Crystal	Symmetry	Method	Result	lab value
MnSrO3	P63/mmc	TASK	largest atomic spin magnetic moment 3.040 Bohr magnetons	MnSrO3 (cubic perovskite, Pm-3m): ordered moment 2.6 μB (for Mn)
In2EuGe2	P4mm	PET-OMat-S (machine-learned potential)	G_VRH 16.82 GPa; modulus of elasticity (Hill average) 43.53 GPa; c11 63.71 GPa; c12 19.57 GPa; c13 22.51 GPa; c33 59.77 GPa	-